Simulation summary

Q: What does DD-PBE0 on HSE06 geometries give for a Nb-on-Zr substitution in m-ZrO2 (charge 0, spin 1/2, about C1 symmetry, nucleus: Zr with 7 O at 2.05 to 2.28 Å, 3.43 Å from the atom with the most spin) (remark: hardly checked against measurements for such a metal; the isotropic part lacks core polarization)?
A: The anisotropic component (A∥ − A_iso)/2 of the ⁹¹Zr hyperfine tensor is -0.59 MHz.